Computed values

Within r2SCAN, Cl at the Σ3(111)[11̄0] coherent twin boundary in fcc Cu (1.51 solute atoms per nm²) (remark: this method missed its lab check; the solute's site lies off the boundary plane) is found to have a minimum segregation energy over all sites, relative to the most stable bulk Cu site (negative if bound) of 0.01 eV.